According to HSE06, an O vacancy near the interface of HfO2/SiO2 on Si(001) (model 2) (2.8 Å into the amorphous SiO2 from interface 3, the second interface of SiO2 with HfO2, at a site bonded to 2 Si) (remark: one site in one model) has a net spin moment of the cell at charge 0 of 0.00 μB and a shortest distance between Si atoms on opposite sides of the vacancy, charge state 0 of 2.45 angstrom.

At the LAK on r2SCAN geometries level, an O atom (bonded to 1 In and 3 Zn; 2.66 Å from the defect) at interstitial H (charge +1; as a hydroxyl; nearest metals Ga at 2.4 Å, Zn at 2.5 Å, In at 2.6 Å, In at 3.1 Å and Zn at 3.1 Å) in a-InGaZnO4 (cooling rate 3 K/ps) (remark: such values missed their lab check; a learned potential made the glass) shows a C_Q (e²qQ/h) of ¹⁷O of 3.00 MHz.

According to HSE06, the silicon–vacancy complex (Si_{La}–V_{La}) in hexagonal lanthanum sesquioxide [P-3m1] (charge -1, spin 1/2, about C1 symmetry, nucleus: O with 1 O at 2.40 Å and 4 La at 2.40 to 2.51 Å, 2.4 Å from the atom with the most spin) (remark: this charge is never the stable one) has a ¹⁷O HFC principal value Aii (lowest in magnitude) of -3.69 MHz, an oxygen-17 hyperfine interaction tensor eigenvalue with the middle absolute value of -3.87 MHz, a ¹⁷O principal hyperfine coupling constant (largest in magnitude) of -123 MHz and a core-polarisation term of the isotropic ¹⁷O HFCC of 34.7 MHz.

At the PBEsol ΔSCF on r2SCAN+rVV10 geometries level, an F atom (bonded to C; F-C 1.32 Å; one of 2 alike) of intact adsorbed hexafluoroacetylacetone (enol) on monoclinic HfO2(001) hydroxylated to 7.6 bridged OH groups/nm² (coverage 0.95 per nm²) (remark: its lab check passed, but had no case like this; at best metastable, as a reacted form is lower) shows a F 1s core ionization energy (relative to the vacuum level of the surface with no adsorbate, calibrated using one experimental peak) of 693.58 eV.

At the r2SCAN level, an O atom (bonded to 1 In and 2 Ga; 3.17 Å from the defect) at an O vacancy (charge +2; the missing O was bonded to 2 Ga; nearest metals Ga at 2.2 Å, Ga at 2.7 Å, Ga at 2.9 Å, In at 3.4 Å and In at 3.5 Å) in amorphous In-Ga oxide (In:Ga = 1:2) (remark: such values missed their lab check; a learned potential made the glass) shows a C_Q (e²qQ/h) of ¹⁷O of 5.06 MHz and an EFG tensor asymmetry of 0.40.

According to LC-ωPBE-D3(BJ)/SMD//B3LYP-D4, bond-breaking attack by aqueous H2O2, whose O–O bond stays intact, on the In–O bond of the In-silicate model cluster In(OH)2(H2O)–OSi(OH)3 (3 further explicit waters, etchant at 1 mol/L, a path on which the metal first binds the new group) (remark: this method missed its lab check; includes the metal's uptake of water; the metal may hold too few waters; forms with a further bridge, which can be much lower, were left out) has a G(INT3) − G(separated reactants) at 25 °C with the bond intact and a new non-water group bound to the metal of 0.5 kJ/mol and a ΔG(separated reactants → product complex) at 25 °C of -6.9 kJ/mol.

At the LAK on r2SCAN geometries level, a Ga atom (neighbours O at 1.84, 1.84, 1.85 and 1.95 Å; H at 1.96 Å; nearest metal Zn at 2.84 Å; 1.96 Å from the defect) at an O vacancy with one H 2.5 Å away (charge 0; as H on metal; the missing O was bonded to 1 Ga and 2 Zn; the metals nearest to the vacant site are Ga at 1.6 Å, Zn at 1.7 Å, Zn at 2.3 Å, Ga at 3.2 Å and Ga at 3.4 Å) in amorphous oxide of Ga and Zn in the atomic ratio 1:1 (remark: not checked against measurements; a learned potential made the glass; the isotropic part lacks core polarization; this form is never the stable one in HSE06) shows a ⁶⁹Ga isotropic hyperfine coupling constant of -20.4 MHz, a ⁶⁹Ga hyperfine tensor principal component with the smallest absolute value of -16.1 MHz, a principal ⁶⁹Ga hyperfine coupling constant of intermediate magnitude of -22.2 MHz and a largest-magnitude ⁶⁹Ga A-tensor principal component of -23.1 MHz.

At the r2SCAN on r2SCAN+rVV10 geometries level, an F atom (in BF2; bonded to B, and to Si of the surface) of reacted BF3 (split into BF2 (on N and Si) and F (on Si)) on clean (0001) surface of β-Si3N4 (coverage 0.67 per nm²) (remark: the surface is metastable, as it has a lower form; other products may be lower) shows a net Bader charge of the fluorine atom in the ground state of -0.88 e, an atoms-in-molecules (AIM) charge on F with the core vacancy present and its charge counted of -0.09 e and a ΔN_Bader of the adsorbate (core-hole state minus ground state, overestimates charge transfer) of 0.24.

At the harmonic transition-state theory on r2SCAN+rVV10//rev-vdW-DF2 level, the NH3 + F → NH2 + HF reaction with all species adsorbed on Ir(100) (remark: the same calculation in rev-vdW-DF2 missed its lab check on barriers; a lower minimum lies just before the saddle) shows a log₁₀(k1/s⁻¹), forward step, per site with θ = 1 for each adsorbed reactant, T = 200 °C of 3.4, a log₁₀(k1/s⁻¹), forward step, per site with θ = 1 for each adsorbed reactant, T = 300 °C of 4.9 and a log₁₀(k1/s⁻¹), forward step, per site with θ = 1 for each adsorbed reactant, T = 400 °C of 5.9.

At the rev-vdW-DF2 level, CH3O adsorbed on the (10-15) surface of Ru precovered with 1.2 chd per nm² (1.69 nm² cell, chd: 1,3-cyclohexadiene) (remark: this method missed its lab check on clean surfaces; the clean surface's cell may differ in width) shows an E_ads − E_ads(clean surface), positive if weaker of 0.13 eV.

According to HSE06, the hafnium–silicon complex (Hf_{Al}–Si_{Al}) in aluminium nitride (AlN) (in its lowest form at each charge) (remark: not checked against measurements) has a ΔE_form at ε_vol = -1.5% (hydrostatic), q = -1, EF at VBM of 244 meV, a ΔE_form at ε_vol = +1.5% (hydrostatic), q = -1, EF at VBM of -241 meV, a formation energy at -2% (001) biaxial strain relative to the unstrained crystal, charge state -1, Fermi level at the valence band maximum of 541 meV, a formation energy at +2% (001) biaxial strain relative to the unstrained crystal, charge state -1, Fermi level at the valence band maximum of -575 meV, a formation enthalpy change of the defect in charge state -1 with uniaxial loading along [100] to -1% strain, preferred orientation, Fermi energy at the valence-band edge of 95 meV and a formation enthalpy change of the defect in charge state -1 with uniaxial loading along [100] to +1% strain, preferred orientation, Fermi energy at the valence-band edge of -114 meV.

At the r2SCAN on HSE06 geometries level, the oxygen–oxygen complex (O_{N}–O_{N}) in h-boron nitride (at the measured lattice, charge +1, spin 1/2, about Cs symmetry, nucleus: N with 3 B at 1.44 to 1.46 Å, 1.46 Å from the atom with the most spin) shows a ¹⁴N quadrupole coupling constant e²qQ/h of -0.75 MHz and a Voronoi spin population of the atom of 0.031 electrons.

At the LAK ΔSCF on r2SCAN geometries level, an O atom (neighbours Ga at 1.87 Å (which has 4 O), Ga at 1.94 Å (6 O), Zn at 1.95 Å (4 O), Zn at 2.39 Å (5 O)) in non-crystalline In–Ga–Zn oxide with [In]:[Ga]:[Zn] = 1:4:1 (defect-free, quenched sample 8) (remark: not checked against measurements; a learned potential made the glass) shows an EB(O 1s) − ⟨EB(O 1s, defect-free film)⟩ of -0.41 eV.

According to TASK, a Si dangling bond (backed by three Si, a centre of the Pb family) with Al in place of the Si near the interface of SiO2 on Si(001), model 3 (0.9 Å into the Si from interface 1) (remark: one site in one model; shallow levels aren't counted) has a stable charge q for EV ≤ EF ≤ EC of Si of 0.00 e.

According to r2SCAN, an O atom (bonded to 1 In and 2 Ga; 3.64 Å from the defect) (the higher in shift of 2 such) at interstitial H (charge -1; as a hydroxyl; nearest metals Ga at 2.2 Å, In at 2.6 Å, Ga at 2.8 Å, Ga at 2.8 Å and Ga at 3.1 Å) in amorphous In-Ga oxide (In:Ga = 1:5) (remark: not checked against measurements; a learned potential made the glass; metals trap two of the electrons, and in HSE06 such forms are almost never as stable as charge +1; includes a lasting rearrangement of the glass; without the cell's charged background, about 0.2 eV higher per unit of positive charge; with the core hole its sign may differ) has an initial-state O 1s core-level binding energy shift relative to the O average in the defect-free film of 0.02 eV and an initial-state chemical shift of the O 1s XPS binding energy from the same atom's defect-free value of 0.05 eV.

According to r2SCAN+rVV10, the reaction O-H* + O-AlMe(OiPr)* → (O)2Al(OiPr)* + CH4 (later ligand exchange; following O-H* + AlMe2(OiPr) → O-AlMe(OiPr)* + CH4; the grafted Al is bonded to one O and one OH of the surface) on α-cristobalite SiO2(101) slab with 4.9 single Si–OH groups per square nanometer of surface (1.63 nm² cell) has a length of the newly formed Al–O bond in the product of 1.72 angstrom.

According to HSE06, C on O's site in α-Al2O3 [R-3c] (net spin 1 μB at charge +3 and 0 μB at charge +2) (remark: it has rearranged away from the named sites; such values missed their lab check) has a free-to-bound emission linewidth at 0 K (electron capture in charge state +3) of 0.85 eV.

According to one-shot HSE06 on r2SCAN+rVV10 orbitals and geometries, a free-standing (111) film of 6 cation layers cut from monoclinic (P21/c) ZrO2 (bare, doped with 2 La for Zr and 1 O vacancy per 49 Å² cell, dopants in the outermost cation layer) (remark: the same calculation in r2SCAN+rVV10 missed its lab check) has a segregation energy relative to the film center (negative if favorable) of -1.534 eV per La.

At the harmonic transition-state theory on r2SCAN+rVV10//rev-vdW-DF2 level, HCl* → Cl* + H* on RhAl(110) (Al/Rh-terminated) with 8.9 O/nm² preadsorbed (1.01 nm² cell) (remark: the same calculation in rev-vdW-DF2 missed its lab check on clean surfaces' barriers; the surface itself rearranges; the saddle has no imaginary mode on a rigid slab; may include a further rebuilding of the surface) shows a common logarithm of the rate constant of the back reaction in s⁻¹ per site, at 300 °C and unit coverages of -0.1.

According to ωB97M-V/SMD//B3LYP-D4 with no outer waters, [Cu(C6H6NO6)(H2O)2]⁻(aq) (octahedral, doublet, ligand bound by 1 amine N and 3 carboxyl O; ligand, in any protonation state: nitrilotriacetate) has an IAO partial charge of Cu of 1.38 e, an intrinsic atomic orbital charge on the nitrilotriacetate ligand of -2.50 e, an average intrinsic atomic orbital (IAO) charge per coordinated water molecule of 0.06 e, a net atomic charge of the most positive H from IAO population analysis of 0.438 e and a Cu spin population of 0.73.

According to HSE06 on r2SCAN+rVV10 geometries, a bilayer of GaSe-type In2SeTe (Te-In-In-Se from the bottom) on GaSe-type In2SeTe (Se-In-In-Te from the bottom) in AbbA CbbC stacking (sites lettered from the bottom, anions in capitals) (remark: not checked against measurements) has an E_VBM − E_vac (top-side vacuum, k at 0.19 of Γ→K) of -5.939 eV, a proportion of the valence-band-edge state localised in layer 1 from the bottom of 50 %, a proportion of the valence-band-edge state localised in layer 2 from the bottom of 50 %, a Γ-valley conduction band edge Ec relative to the vacuum level on the upper side of -4.357 eV, a layer-resolved CBM weight (layer 1, numbered bottom to top) of 50 % and a layer-resolved CBM weight (layer 2, numbered bottom to top) of 50 %.

According to RPBE//rev-vdW-DF2, the reaction Al(N(CH3)2)(acac)* → Al(acac)* + N(CH3)2* on Al/Cu-terminated θ-CuAl2(101) (acac: acetylacetonate) (remark: the top lies below the separated reactants or products) has an ETS − EIS, with the adsorbed reactant as initial state of 0.28 eV.

At the r2SCAN+rVV10 level, a 5-atom Mg cluster on Al(111) (lowest form found, unreacted with the surface) (remark: this method missed its lab check) shows an energy gain per atom on clustering of isolated adatoms (positive if clustering is favourable) of 0.33 eV, a binding energy of one atom to the rest of the adsorbed cluster, relative to an isolated adatom (positive if bound) of 0.43 eV, an E/atom above the bulk metal of 0.26 eV, a binding energy per atom relative to free atoms (positive = bound) of 1.56 eV and a dissociation energy into adsorbed 3-atom and 2-atom clusters of 0.61 eV.

According to PBEsol, the Co solute atom at the (111) surface of copper (Cu) [Fm-3m] (unreconstructed, with the B step (close-packed, with a triangular microfacet), on the vicinal (332) surface with terraces 11.7 Å wide, one Co per 7.6 Å of step, with Co in place of a step-edge Cu atom) has a Co site moment, m(Co) of 1.6 μB.